At the r2SCAN+rVV10//rev-vdW-DF2 level, the reaction Ru(Cp)* → Ru* + (Cp)* on Ru(10-15) (remark: the same calculation in rev-vdW-DF2 missed its lab check) shows an activation barrier relative to the adsorbed reactant of 1.13 eV.
At the r²SCAN level, an O atom (bonded to 2 Ga; 3.99 Å from the defect) at an O vacancy holding one H (charge -1; as H on metal; the missing O was bonded to 2 Ga and 2 Zn; nearest metals Ga at 1.4 Å, Ga at 1.7 Å, Ga at 2.1 Å, Ga at 3.0 Å and Ga at 3.6 Å) in a-GaZnO (Ga:Zn = 5:1) (remark: such values missed their lab check; a learned potential made the glass; metals trap two of the electrons, and in HSE06 such forms are almost never as stable as charge +1) shows a ¹⁷O quadrupole coupling C_Q (eQV_zz/h) of 5.85 MHz and a quadrupolar asymmetry parameter ηQ of 0.60.
According to GGA-PBEsol, Pd3P (Pnma) (r2SCAN structure, axes c < a < b) has a specific Sharvin conductance, (111) plane of 0.443 ×10¹⁵ S/m².
According to HSE, Ru at an interstitial site in α-aluminium oxide (spin magnetic moments of 0 and 1 μB in charge states +2 and +1, respectively) (remark: such values missed their lab check) has a photoluminescence linewidth at 0 K for recombination of a valence-band hole with the defect in charge state +1 of 0.83 eV.
At the r2SCAN+rVV10 level, Mo(NMe2)4 adsorbed on bare W(110) (molecularly adsorbed at 0.88 per nm²) (remark: partly dissociated, with a bond stretched by over 18%; at best metastable, as a reacted form is lower in r2SCAN+rVV10) shows a min. d(Mo–W), adsorbate Mo to surface W of 2.62 Å, a min. d(N–W), adsorbate N to surface W of 2.16 Å, a largest Mo-N bond length change upon adsorption of 0.427 Å, a largest C-N bond length change upon adsorption of 0.028 Å and a largest C-H bond length change upon adsorption of 0.021 Å.
At the LAK on r2SCAN geometries level, a Zn atom (neighbours O at 1.90, 2.01, 2.02 and 2.05 Å; nearest metal In at 2.97 Å; 4.91 Å from the defect) at an O vacancy (charge +1; the missing O was bonded to 1 In and 3 Zn; nearest metals In at 1.7 Å, Zn at 2.2 Å, Zn at 2.4 Å, Zn at 2.9 Å and Zn at 3.3 Å) in a-InZnO (In:Zn = 1:1) (remark: not checked against measurements; a learned potential made the glass; it may ionize in a larger cell; the isotropic part lacks core polarization; this form is never the stable one in HSE06) shows an isotropic part of the ⁶⁷Zn hyperfine interaction of 9.2 MHz, a ⁶⁷Zn HFC tensor principal value of least magnitude of 8.3 MHz, an intermediate-magnitude principal value of the ⁶⁷Zn hyperfine tensor of 8.7 MHz and a ⁶⁷Zn HFC tensor principal value of greatest magnitude of 10.6 MHz.
At the HSE06 on r2SCAN geometries level, a Zn atom (bonded to 4 O; 3.91 Å from the defect) at an O vacancy holding two H (charge +2; as one H on metal and a hydroxyl; the missing O was bonded to 2 In and 2 Ga; nearest metals Ga at 1.8 Å, Ga at 2.2 Å, In at 2.4 Å, In at 2.5 Å and Zn at 3.5 Å) in a-InGaZnO (In:Ga:Zn = 4:2:3) (remark: such values missed their lab check; a learned potential made the glass) shows a ⁶⁷Zn NQCC (C_Q) of 6.1 MHz.
According to HISS, a vanadium atom occupying a Si lattice site in 4H-carborundum (k configuration on the Si sublattice, M(q = +1) = 0 μ_B, M(q = 0) = 1 μ_B) (remark: such values missed their lab check) has a Franck–Condon relaxation energy in charge state +1 after a vertical transition from charge state 0 of 0.39 eV, a Huang–Rhys factor in charge state +1, starting from the geometry of charge state 0 of 4.4, a ħΩ (charge +1, +1/0 configuration coordinate) of 82 meV, a Franck–Condon relaxation energy in charge state 0 after a vertical transition from charge state +1 of 0.40 eV, a Huang–Rhys factor in charge state 0, starting from the geometry of charge state +1 of 4.6 and a ħΩ (charge 0, +1/0 configuration coordinate) of 81 meV.
At the r2SCAN+rVV10//rev-vdW-DF2 level, scission of surface-bound CHNH₂ into surface-bound NH₂ and CH on Mo(111) (remark: not checked against measurements) shows a ΔE_rxn (species adsorbed separately) of -1.41 eV.
According to rev-vdW-DF2 on r2SCAN+rVV10 geometries, Pd/1H-WSe₂ free-standing monolayer with one Se2 double vacancy, both Se atoms of a column removed (one Pd atom) (remark: not checked against measurements) has a through-plane migration barrier across the sheet from the landing site of 2.93 eV.
According to RPBE//rev-vdW-DF2, CHNH2 adsorbed on Al/Sc-terminated Al3Sc(111) (remark: the same calculation in rev-vdW-DF2 missed its lab check) has a reaction energy to form it from the gases CH₄, NH₃ and H₂ of 1.44 eV.
According to r2SCAN+rVV10//rev-vdW-DF2, the reaction H2O* + O* → 2 OH* on Si-terminated NiSi2(111) (remark: not checked against measurements) has a ΔE_rxn (species adsorbed separately) of -2.21 eV.
According to ωB97M-V//ωB97X-D3(BJ), the gas-phase dissociative ionization e⁻ + BH3(NCMe) → BH3⁺ + MeCN + 2 e⁻ (NCMe: acetonitrile) (remark: not checked against measurements) has a reaction threshold energy from thermochemistry at 0 K of 12.70 eV.
According to r2SCAN+rVV10 with HSE06 band edges, a Ga atom occupying a Sb lattice site in orthorhombic antimony(III) selenide (Wyckoff 4c, CN = 5 (Se), d_avg = 2.84 Å, growth conditions minimizing the formation energy, with μ_Ga − μ_Ga(element) = -1.02 eV and μ_Sb − μ_Sb(element) = 0 eV) (remark: a lower state may be missing; not checked against measurements) has a formation energy in the -1 charge state with the Fermi level at the valence band maximum of 2.21 eV and a formation energy in the -2 charge state with the Fermi level at the valence band maximum of 3.17 eV.
According to ωB97M-V/C-PCM//B3LYP-D4, the NH₃-promoted aqueous hydrolysis of the Si-Si bond of Si(SiH₃)F₂-SiH₃ (Si cluster model) (explicit solvation by 3 further H2O, 1 mol dm⁻³ etchant, by an associative mechanism) (remark: this method missed its lab check) has a largest free energy barrier at 25 °C measured from the reactants or any preceding minimum of 43.3 kJ/mol and a log10 of the reaction rate per bond in 1/s from the Eyring equation at 25 °C with 1 M etchant of 5.2.
At the HSE06-D3(BJ)//r2SCAN+rVV10 level, the reaction Ru(tmm)(CO)3 → Ru(tmm)(CO)2* + CO (Ru(tmm)(CO)3 = tricarbonyl(trimethylenemethane)ruthenium) at a full inhibitor layer of acetylacetone (enol) (bound by Hacac + OH* → C5H7O2* + H2O; 2.0 per nm²) on amorphous TiO₂ with 4.1 OH per 100 Å² of surface (surface cell area 1.46 nm²) (remark: not checked against measurements; an unconfirmed saddle; one patch of a glass that a learned potential made) shows a transition-state level, with the zero of energy at the separated reactants of 1.19 eV, an activation barrier from the adsorbed state of 2.12 eV and a change in transition-state energy due to the inhibitor (inhibited − uninhibited, most favorable site on each) of 0.38 eV.
According to scalar-relativistic r2SCAN, the rubidium–platinum neutral-atom pair in isolation (lowest electronic state found, classical scattering, repulsive part of the potential, Rb projectile on a stationary Pt target, lab-frame energy) (remark: not checked against measurements) has a nuclear stopping cross section at 144 eV of 304 eV Å², a nuclear stopping cross section at 431 eV of 603 eV Å², a nuclear stopping cross section at 1438 eV of 1160 eV Å² and a nuclear stopping cross section at 4314 eV of 1920 eV Å².
According to scalar-relativistic r2SCAN, an isolated pair of neutral Ti and Rb atoms (lowest electronic state found) has an energy of the HOMO with the atoms 0.25 Å apart of -1.82 eV, an energy of the HOMO with the atoms 0.3 Å apart of -3.15 eV, an energy of the HOMO with the atoms 0.35 Å apart of -3.32 eV, an energy of the HOMO with the atoms 0.4 Å apart of -2.33 eV, an energy of the HOMO with the atoms 0.45 Å apart of -2.35 eV and an energy of the HOMO with the atoms 0.5 Å apart of -2.44 eV.
At the HSE06 + transition-state theory with a kT/h prefactor level, a Si dangling bond back-bonded to three O atoms near the interface of SiO₂ on Si₀.₇₅Ge₀.₂₅(001) strained to Si (3.6 Å into the amorphous SiO2 from interface 2, total charge 0, reaction: Si• + H2 → Si-H + H) (remark: one path at one site in one model; this method missed its lab check) shows a log10(kf/s⁻¹) with zero-point energy correction at 125 °C of 8.3 and a log10(kf/s⁻¹) with zero-point energy correction at 400 °C of 10.4.
At the r²SCAN level, the O–S complex (Oᵢ–S_O) in α-quartz silicon dioxide (P3₂21) (charge 0, atom: Si with 3 O at 1.61 Å and 1 S at 2.07 Å, 2.1 Å from the defect) shows a Si Bader charge q (ground state) of 3.12 e and a Si Bader charge variation ΔQ with respect to the perfect lattice of -0.11 e.
According to vdW-DF2, AlMeCl2 adsorbed on bare NiAl(110) (molecularly adsorbed at 1.08 per nm²) has a min. d(Al–Ni), adsorbate Al to surface Ni of 2.44 Å.
According to harmonic transition-state theory on RPBE//rev-vdW-DF2, the reaction cod* + O* → cyclo[CH2CH2CHCHCH2CHCHCH]* + OH* on Rh(111) (cod: 1,5-cyclooctadiene) has a log10(kf/s⁻¹) at 200 °C, per site at unit coverages of 1.9, a log10(kf/s⁻¹) at 300 °C, per site at unit coverages of 3.9, a log10(kf/s⁻¹) at 400 °C, per site at unit coverages of 5.3 and a log10 of the reverse reaction rate per site in s⁻¹ at unit coverages and 300 °C of 2.0.
At the r2SCAN with HSE06 band edges level, N at an interstitial site in hafnium dioxide (HfO₂) (Pca2₁) (under the most favourable growth conditions for the dopant, Δμ_N = -1.03 eV relative to the elemental phase) (remark: a lower state may be missing; not checked against measurements) shows a formation energy in the +3 charge state with the Fermi level at the valence band maximum of 1.21 eV, a formation energy in the +2 charge state with the Fermi level at the valence band maximum of 2.40 eV, a formation energy in the +1 charge state with the Fermi level at the valence band maximum of 3.69 eV, a formation energy in the 0 charge state with the Fermi level at the valence band maximum of 5.71 eV, a formation energy in the -1 charge state with the Fermi level at the valence band maximum of 8.36 eV and a formation energy in the -2 charge state with the Fermi level at the valence band maximum of 12.25 eV.
At the r²SCAN level, wurtzite Al₀.₇₅Sc₀.₂₅N doped with O (6.25% of anion sites), charge-compensated by cation vacancies (2.08% of cation sites) (film orientation (0001), -1% biaxial strain, single quasi-random Al₃₅Sc₁₂N₄₅O₃ supercell, mono-domain) (remark: not checked against measurements) shows an elastic constant C11 of 327 GPa, an elastic constant C12 of 152 GPa, an elastic constant C13 of 121 GPa, an elastic constant C33 of 276 GPa and an elastic constant C44 of 95 GPa.
At the GGA-PBEsol level, Pca2₁ HfO₂ with 12.5% Ce on the cation sites (stress-free, single Hf₂₈Ce₄O₆₄ special quasirandom structure, collective polarization reversal through the nonpolar tetragonal intermediate) (remark: not checked against measurements) shows a ferroelectric switching barrier of 53.4 meV per formula unit, a total energy change on polarization reversal with the dopant configuration frozen of 3.2 meV per formula unit and a half the switched polarization along c of 48.8 μC/cm².
According to r²SCAN, ZnO (P63mc) with Sn on 6.25% of the Zn sites (2.6×10²¹ cm⁻³) (periodic array of neutral dopants, at the undoped r2SCAN lattice, no spin-orbit coupling) (remark: not checked against measurements) has a change in energy with doping of the lowest level arising from valence band edge splitting of -0.511 eV, a spectral weight of the lowest VBM-derived level of 8 %, a shift of the second-lowest VBM sublevel (doped − undoped) of 0.067 eV and a spectral weight in the next-to-lowest level arising from valence band edge splitting of 74 %.
At the HSE06-D3(BJ)//r2SCAN+rVV10 level, the etch step (*Si)2(*SiH)SnH + HCl(g) → (*Si)2SnHCl + *SiH2 (HCl breaking the Sn-Si dimer bond; Sn in place of the reacting Si atom) on Si(100)-(2×1), with one H on each dimer atom (1.18 nm² cell) (remark: its k-points omit Γ, so the gap may be too wide) shows a calculated thin-slab energy gap before the reaction step, taking surface states into account of 2.08 eV, a position of the slab's highest filled level prior to reaction, with the vacuum level set to zero of -5.39 eV, a vacuum-aligned LUMO level of the starting slab of -3.31 eV, a calculated band gap of the thin slab at the transition state, including surface states of 2.08 eV and a calculated band gap of the thin slab with adsorbed products, including surface states of 2.12 eV.
At the r2SCAN-D4//ωB97X-D3(BJ) level, the gas-phase dissociative electron attachment e⁻ + IBr → I⁻ + Br (remark: not checked against measurements) shows a reaction threshold energy from thermochemistry at 0 K of -1.22 eV.
According to B2GP-PLYP-D3(BJ)//ωB97X-D3(BJ), the gas-phase dissociation AuCl3 → AuCl2 + Cl (remark: not checked against measurements) has a BDE at 0 K of 1.29 eV.
According to LAK on r2SCAN geometries, β-Ga2O3 (C2/m) with Ta on 1.67% of the Ga sites (6.3×10²⁰ cm⁻³) (periodic array of neutral dopants, site beside 6 O, at the undoped r2SCAN lattice, no spin-orbit coupling) (remark: not checked against measurements) has a change in energy on doping of the lowest component of the split majority-spin conduction band edge of -0.081 eV, a majority-spin spectral weight of the lowest CBM sublevel of 52 %, a shift of the second-lowest majority-spin component of the split CBM relative to the undoped CBM of 0.106 eV and a spectral weight of the second-lowest level into which the conduction band edge splits (majority spin) of 47 %.
According to ωB97M-V//PBE0-D3(BJ), the gas-phase reaction Sc(Me-amd)Cp2 → Sc(CH3NC(CH3)NCH2)Cp2 + H (Me-amd: N,N'-dimethylacetamidinate) (remark: not checked against measurements) has a ΔHr(T = 298 K) of 356.6 kJ/mol.
At the r²SCAN level, Co on Ga's site in wurtzite GaN (P63mc) (in its lowest form at each charge) (remark: not checked against measurements) shows a V_rel (q = +1, EF = VBM) of 0.0 Å³, a relaxation volume for q = +1, EF at the CBM of 5.7 Å³, a formation energy shift per percent of tensile biaxial (001) strain, q = +1, at EF = EV of -29 meV/% and a slope of defect formation energy vs. tensile strain, uniaxial stress along [100], charge +1, Fermi level at the valence band edge of -10 meV/%.